Calculated properties

Formula; Space group; Case; Method; Remark; Result
Br₂Nb₆Pd₃S₁₆; P1, No. 1; distant dopant pair; rVV10; -; DOS near EF (about ±0.4 eV) 0.246 states/eV per atom
TaCu2Co3Al3; Amm2; -; DFT-PBEsol; -; DOS near EF (about ±0.4 eV) 0.647 states/eV per atom
Mn₂Ni₅Pt; Pbam, No. 55; -; WC; -; "DOS near EF (about ±0.4 eV) 1.063 states/eV per atom; near-EF spin polarization 13.03 %; largest single-site spin moment (m_max) 3.124 μB"
AlC₃Nb₄ MAX phase; -; Li substitutional on Nb (3-fold site), Li doping level: 4.17%; TM; -; DOS near EF (about ±0.4 eV) 0.291 states/eV per atom
Ca2MgZn3; R-3m; Cd substituting for Zn, 1 in 12; DFT-r2SCAN; -; DOS near EF (about ±0.4 eV) 0.547 states/eV per atom
Bi₄La₈SbTe₃; R-3m, No. 166; -; HSE12s; -; DOS near EF (about ±0.4 eV) 0.329 states/eV per atom
Hf₂NbS₈Zr; Pm, No. 6; neutral interstitial S, 24 atoms per supercell; HSE06+D3(BJ); -; DOS near EF (about ±0.4 eV) 0.043 states/eV per atom
Ir₂MgTa; P4/mmm, No. 123; neutral missing Ir atom, 32 atoms per supercell; v2-sregTM; -; DOS near EF (about ±0.4 eV) 0.573 states/eV per atom
CaRhGe3; I4mm; Cd substituting for Ca, 1 in 5; DFT-HSE06; -; DOS near EF (about ±0.4 eV) 0.307 states/eV per atom
Ge₂NbSb₂V; P4mm, No. 99; neutral vanadium on the Nb site, 24 atoms per supercell; rev-vdW-DF2; -; DOS near EF (about ±0.4 eV) 0.352 states/eV per atom
La2Pt4CuSi3; C222; -; DFT-r2SCAN; -; DOS near EF (about ±0.4 eV) 0.485 states/eV per atom
As₃STe₄Y₈; R-3m, No. 166; neutral missing Y atom (next to 2 As, 1 S and 3 Te), 32 atoms per supercell; DFT-PBEsol; -; DOS near EF (about ±0.4 eV) 0.340 states/eV per atom
C₂SSiTi₄; P-6m2, No. 187; -; HISS; -; DOS near EF (about ±0.4 eV) 0.261 states/eV per atom
Ca₈Sb₅Te; I-4, No. 82; -; DFT-r2SCAN; -; DOS near EF (about ±0.4 eV) 0.464 states/eV per atom
Nb4WMo3; P4/mmm; -; DFT-HSE06; -; DOS near EF (about ±0.4 eV) 0.591 states/eV per atom
CuPt₃Sc₂Si₄; P-4m2, No. 115; neutral missing Pt atom (12-fold site), 40 atoms per supercell; DFT-r2SCAN; -; DOS near EF (about ±0.4 eV) 0.408 states/eV per atom
MnSe₄Ta₂; P-1, No. 2; W substitutional on Mn, 1 of 4 replaced; DFT-PBEsol; -; "DOS near EF (about ±0.4 eV) 0.434 states/eV per atom; near-EF spin polarization -2.02 %; total spin magnetic moment of the cell 3.415 μB; largest single-site spin moment (m_max) 3.844 μB"
Mn₄SiV₃; R-3m, No. 166; As substitutional on Si, 1 of 4 replaced; r²SCAN+rVV10; doubtful; "DOS near EF (about ±0.4 eV) 0.394 states/eV per atom; near-EF spin polarization -70.09 %; total spin magnetic moment of the cell 3.322 μB; largest single-site spin moment (m_max) 1.257 μB"
InTi₂W; P4/mmm, No. 123; neutral missing W atom, 32 atoms per supercell; r²SCAN+SOC; -; DOS near EF (about ±0.4 eV) 0.669 states/eV per atom
Si11C; P-4m2; neutral C interstitial, 48-atom cell; GFN1-xTB (tight binding); -; DOS near EF (about ±0.4 eV) 0.102 states/eV per atom
Ca₃Ga₃PtSn₂; P31m, No. 157; Bi substitutional on Sn, 1 of 6 replaced; DFT-PBEsol; -; DOS near EF (about ±0.4 eV) 0.313 states/eV per atom
Sc6PdSi2; P31m; Bi substituting for Si, 1 in 6; DFT-PBEsol; doubtful: the cells may differ in a second way, such as a distortion that only some of them made, so their differences needn't come from the stated change; DOS near EF (about ±0.4 eV) 1.201 states/eV per atom
CGe₅Si₄; Imm2, No. 44; neutral missing Si atom (site 2 of 4), 50 atoms per supercell; r²SCAN+SOC; doubtful: the average over energy may be far from the value at the Fermi level itself, and can even change the other way; DOS near EF (about ±0.4 eV) 0.088 states/eV per atom
Pd9Al2Bi; P4/mmm; neutral Pd vacancy (site 1 of 4), 48-atom cell; DFT-PBEsol; -; DOS near EF (about ±0.4 eV) 0.578 states/eV per atom